HSE06 on r²SCAN+rVV10 geometries gives monolayer Ga2S3 in the α-In2Se3 structure (biaxial strain ε = -4%, relaxation started from a polar configuration, tetrahedrally coordinated metal below and octahedrally coordinated metal above) (remark: not checked against measurements) a 2D polarization P_z (+z upward, normal to the layers) of -15.64 pC/m and an electrostatic potential offset of the upper vacuum from the lower vacuum of -1.767 V.